Within WC, orthorhombic ZnNb2Ti3 (No. 65) (with the lattice vectors of Ti3Mo2Zn) is found to have a density of states within about 0.2 eV of the Fermi level of 1.242 states/eV per atom.